compound, space group, theory, N(EF) [per eV per atom]
Y₂AsSe, "I4₁/amd, #141", DFT (r2SCAN), 0.33
Rb₄LiCd₃F₁₂ (rubidium lithium cadmium fluoride), "Im3̄m, #229", DFT (r2SCAN), 0.28
Ca-In-Sn compound CaIn₁₂Sn₆, "R3̄, #148", DFT (r2SCAN), 0.45
LaCoGeSi₂, "I4mm, #107", DFT (r2SCAN), 0.36
La-Mg-Cu compound La₅MgCu₄, "P4/mmm, #123", DFT (r2SCAN), 0.84
Hg₂(HF₂)F₄, "C2/m, #12", DFT (r2SCAN), 0.26
La₂YZnO (lanthanum yttrium zinc oxide), "P4/mmm, #123", DFT (r2SCAN), 0.71
NiIrZnIn, F-43m, DFT (r2SCAN), 0.41
Nb-Mo compound NbMo₈, "I4/mmm, #139", DFT (r2SCAN), 0.45
Zr-Mn-Al compound ZrMnAl, "Amm2, #38", DFT (r2SCAN), 0.56
Ta₃VMoSe₁₀ (tantalum vanadium molybdenum selenide), "R3m, #160", r2SCAN+rVV10, 0.32
YScPt4Al2, P-6m2, DFT (r2SCAN), 0.49